First-principles data

According to r2SCAN+rVV10, a neutral P atom on Si's site in H-covered 4H-SiC(000-1) (surface cell area 0.98 nm²) has a mean length of the P atom's bonds to the host (in the second atomic layer) of 1.81 Å, a mean length of the P atom's bonds to the host (in the fourth atomic layer) of 1.82 Å and a mean length of the P atom's bonds to the host (in the sixth atomic layer) of 1.83 Å.
According to r2SCAN+rVV10, a neutral P atom on Si's site in clean Si(001)-(2×1) with a top layer of Ge (surface cell area 2.36 nm²) has a mean length of the P atom's bonds to the host (in the second atomic layer) of 2.36 Å, a mean length of the P atom's bonds to the host (in the third atomic layer (between the dimer rows)) of 2.35 Å, a mean length of the P atom's bonds to the host (in the third atomic layer (under a dimer row)) of 2.31 Å, a mean length of the P atom's bonds to the host (in the fourth atomic layer (between the dimer rows)) of 2.36 Å, a mean length of the P atom's bonds to the host (in the fourth atomic layer (under a dimer row)) of 2.33 Å and a mean length of the P atom's bonds to the host (in the sixth atomic layer) of 2.34 Å.
At the r2SCAN+rVV10 level, a neutral P atom on Si's site in clean Si(001)-2×1, with its top layer of Sb (2.36 nm² cell) (remark: includes a rearrangement of the surface) shows a mean length of the P atom's bonds to the host (in the third atomic layer (under a dimer row)) of 2.31 Å.